First-principles data

HSE06 gives ZnVAlO₄ (#74) (↑↓↑↓ spin stacking of (110) planes) a maximum site-projected spin moment of 1.860 Bohr magnetons.

EAM (force field) predicts that TaMo₁₅ (#221) (biaxially strained by +1% in the (001) plane) has an E_strain of 4.680 meV atom⁻¹ and a mean biaxial stress (tension positive) of 4.720 GPa.

rigid-ion Morse (force field) gives theta-Al₂O₃ (#12) (under +2.25% shear between [100] and [010]) an E_strain of 1.742 meV atom⁻¹ and a τ of 2.779 GPa.

PBEsol predicts that WC-type NbN (#187) (under +4.5% shear between [112̄0] and [11̄00]) has an electronic density of states near the Fermi level (within about 0.2 eV) of 0.107 states/eV per atom, an E_strain of 13.05 meV atom⁻¹ and a τ of 8.816 GPa.

r2SCAN gives Ti₂V₄Pd₃ (#42) (under +3% shear between [010] and [001]) an average nearest-neighbor distance ⟨dNN⟩ of 2.560 Å, a minimum first-shell distance around V of 2.475 Å and a distance from vanadium to the furthest atom in its first coordination sphere of 3.125 Å.

PBEsol gives BaMg2LaFe (Imma) (C2/m order) an E_form of 0.1 eV per atom.

SOGGA predicts that SrGeBr₆ (#166) has an elastic stiffness coefficient c44 of 5.56 GPa.

PET-OMat-S (machine-learned potential) gives zhangpeishanite (BaFCl) (remark: without LO-TO splitting) a maximum zone-center phonon frequency (no LO-TO splitting) of 270 cm^-1.

LDA predicts that AsRhF₆ (#148) (remark: doubtful: it includes the strain energy of another functional's geometry) has an E_form of -1.9 eV per atom.

r2SCAN predicts that Hf₂Pt₃Ru₃ (#47) has an average volume per atom of 15 Å³/atom.

r2SCAN+D3(BJ) predicts that Ta₂WMoSe₈ (#187) (+1.6% [112̄0] uniaxial strain) has a lattice parameter c of 25.87 Å, a density ρ of 8.184 g/cc, an average nearest-neighbor distance ⟨dNN⟩ of 2.555 Å, a minimum first-shell distance around Ta of 2.571 Å, a distance from tantalum to the furthest atom in its first coordination sphere of 2.586 Å and a strain averaged over the two transverse directions of -0.325 %.

revPBE0 predicts that As₄Se₂S₃ (#15) (-3.6% [100] uniaxial strain, lateral dimensions fixed) has an absorption edge at α = 10 μm⁻¹ of 2.739 eV, a reflectance at 589 nm of 28.24 %, a n(589 nm) of 3.268, a n(193 nm) of 2.256 and an extinction coefficient κ (λ = 193 nm) of 1.840.